Simulation summary

crystal & space group & system & theory & binding energy E$_{b}$ between chains in HSE06 without van der Waals corrections [meV/Å] \\
\hline
S$_{4}$Sn$_{2}$Zr & Pbam, #55 & scheme: MBD-FI, parts: chains & HSE06 without dispersion (on r2SCAN+rVV10's structures) & 39 \\